First-principles data

When a surface W atom (bonded to 10 W, and to O of the adsorbate; level with the adsorbate-free surface's top heavy atom; one of 4 alike) beside reacted H2O2 (split into 2 × OH (on W)) on bare W(110) surface (adsorption density 0.88 nm⁻²) is calculated with PBEsol ΔSCF on r²SCAN+rVV10 geometries (remark: its lab check passed, but had no case like this; other products may be lower), the W 4f7/2 BE (vs. EF, one-point calibration to experiment) is 31.29 eV and the tungsten 4f7/2 core-electron binding energy shift (ΔCEBE) from the same level in the substrate is -0.10 eV.